{"compound": "Cu3Al2", "space_group": "C2/m", "method": "PBEsol", "shortest interatomic distance [Å]": 2.517}